First-principles data

aqueous-phase [NiF4(H2O)2]−, octahedral, doublet / B3LYP-D4/C-PCM with 12 explicit outer waters / average nickel–fluorine bond length: 1.841 Å / average nickel–water bond length: 2.103 Å / n_HB donated to outer-shell waters: 4 / number of hydrogen bonds donated to the solute by outer-shell water molecules: 8